{"formula": "BaIr", "sg": "P63/mmc", "xc": "mBEEF", "remark": "doubtful", "average DOS within approximately ±0.4 eV of the Fermi level [states/eV per atom]": 0.566}